Q: What does r2SCAN+rVV10 give for the reaction O-SnBr3* + H2O → O-SnBr2(OH)* + HBr (co-reactant's ligand exchange; following O-H* + SnBr4 → O-SnBr3* + HBr; the grafted Sn is bonded to one O and two OH of the surface) on hydroxylated β-Ga2O3(010), with 5.8 terminal OH and 5.8 bridging OH per nm² (1.37 nm² cell)?
A: The length of the newly formed Sn-O bond in the product is 1.97 Å.